DFT results

Task: estimate the rev-vdW-DF2 result for Ru(dmpd)2 adsorbed on Ru(0001) precovered with 3.8 NH per nm² (1.59 nm² cell, dmpd: 2,4-dimethylpentadienyl).
Answer: length of the longest C-H bond within the adsorbed species 1.16 angstrom